First-principles data

| Crystal | System | Method | Remark | E_surf (mean of both faces, relative to the equally strained crystal) [J m⁻²] | Energy relative to the unstrained bulk monoclinic (P21/c) phase [meV per cation] |
|---|---|---|---|---|---|
| isolated slab with 6 metal-atom layers built from bulk antipolar Pbca Hf₀.₅Zr₀.₅O₂ in the (001) orientation | indices for lattice parameters 10.0, 5.2 and 5.1 Å, cation planes alternately Hf and Zr, ε_biaxial = -3%, pristine surfaces | one-shot HSE06 on r2SCAN+rVV10 orbitals and geometries | not checked against measurements; it may have no barrier to the lower form; only metastable | 1.75 | 598.4 |